Computed values

r²SCAN gives an O atom (bonded to 1 In, 1 Ga and 2 Zn; 3.55 Å from the defect) at an O vacancy (charge +2; the missing O was bonded to 1 Ga and 2 Zn; nearest metals Zn at 2.1 Å, Zn at 3.1 Å, Zn at 3.3 Å, Zn at 3.4 Å and In at 3.4 Å) in amorphous InGaZnO4 of low density (5.24 g/cm³) (remark: not checked against measurements; a learned potential made the glass; includes a lasting rearrangement of the glass; without the cell's charged background, about 0.2 eV higher per unit of positive charge; with the core hole its sign may differ) an O 1s XPS binding energy shift (initial-state approximation) referenced to the mean of all O sites in the defect-free film of 0.31 eV and an O 1s BE shift (initial state only, same atom, defective minus pristine) of -0.20 eV.